{"compound": "w-aluminium nitride", "system": "Zn-Ca pair (ZnAl–CaAl), charge 0, spin 1, about C1 symmetry, nucleus: Ca with 5 N at 2.17 to 2.82 Å, part of the defect, 2.23 Å from the atom with the most spin", "method": "HSE06", "⁴³Ca quadrupolar coupling constant CQ [MHz]": -3.44, "η": 0.49, "atomic spin population (Voronoi partitioning) [electrons]": 0.086, "integrated s spin density inside the atomic PAW sphere [electrons]": 0.012, "p-projected spin magnetization within the atom's PAW sphere [electrons]": 0.020, "integrated d spin density inside the atomic PAW sphere [electrons]": 0.059}